Simulation summary

| formula | method | remark | result |
|---|---|---|---|
| Ta2Ni(211) deposited on ε-GaSe(0001) | r²SCAN+rVV10 | this method failed a lab check: work of separation | W_sep 1.69 J/m2 |
| indium(101)/bismuth oxide (010) interface | r²SCAN+rVV10 with HSE06 band edges | this method failed a lab check: a barrier's change between two metals on one substrate | hole Schottky barrier 2.51 eV |
| cadmium cyanamide (01-12)/magnesium scandium sulfide (100) stack | r²SCAN+rVV10 with HSE06 band edges | - | barrier height for holes going from CdCN2 to MgSc2S4 0.32 eV; barrier height for electrons going from MgSc2S4 to CdCN2 1.31 eV |
| interface between rhenium and c-BN(110) | r²SCAN | - | interfacial energy σ 4.08 J/m2 |
| lutetium oxide (100)/tin monoxide (001) stack | r²SCAN+rVV10 with HSE06 band edges | - | barrier height for holes going from Lu2O3 to SnO -3.98 eV; barrier height for electrons going from SnO to Lu2O3 1.50 eV |
| diplatinum silicide (112) deposited on rubidium iodate (11-20) | r²SCAN+rVV10 | this method failed a lab check: work of separation | W_sep 0.61 J/m2 |
| Mg0.125Cd0.0625Zn0.8125O/Mg0.0625Zn0.9375O heterostructure on Mg0.0625Zn0.9375O(0001) | HSE06 + SOC | this method failed a lab check: barrier for holes | barrier height for holes going from Mg0.125Cd0.0625Zn0.8125O to Mg0.0625Zn0.9375O -0.013 eV |
| interface between CuAl and SiGe(100) | r²SCAN | - | interfacial energy σ 1.03 J/m2 |
| bilayer HfS3 | r²SCAN+rVV10 | - | normal stiffness per unit area 64.7 GPa/nm; shear stiffness Ks 19.6 GPa/nm; interlayer distance between facing atomic planes 3.038 Å |
| P3121 Te(10-10) on C2/c Bi2Se3O10(11-1) | r²SCAN+rVV10 | - | W_sep 0.21 J/m2; minimum distance across the interface d_min 2.94 Å; interfacial dipole energy -0.21 eV |
| cubic lanthanum aluminate (110)/cesium hexachloroplumbate(IV) (110) stack | r²SCAN+rVV10 with HSE06 band edges | - | barrier height for holes going from LaAlO3 to Cs2PbCl6 1.17 eV; barrier height for electrons going from Cs2PbCl6 to LaAlO3 3.62 eV |
| HfW on amorphous SiO2 | r²SCAN with HSE06 band edges | a learned potential made the glass; doubtful | hole Schottky barrier 5.341 eV |
| aluminum antimonide/CdS0.6875Se0.125Te0.1875 heterostructure on GaSb(110) | HSE06 + SOC | - | barrier height for holes going from AlSb to CdS0.6875Se0.125Te0.1875 1.203 eV; computed Eg(AlSb) 1.433 eV; computed Eg(CdS0.6875Se0.125Te0.1875) 1.400 eV |
| 2D heterostructure molybdenum sulfide selenide/platinum diselenide | r²SCAN+rVV10 | - | interlayer binding energy per unit area 16.09 meV/Å^2; van der Waals gap 3.402 Å; interface dipole potential step 0.036 eV |
| CuTa on amorphous Al2O3 | r²SCAN | a learned potential made the glass; this method failed a lab check: effective work function on HfO₂ | EWF 4.003 eV |
| rhombohedral alumina(01-12)/silver metasilicate (010) stack | r²SCAN+rVV10 with HSE06 band edges | - | barrier height for holes going from Al2O3 to Ag2SiO3 -1.00 eV; barrier height for electrons going from Ag2SiO3 to Al2O3 5.18 eV |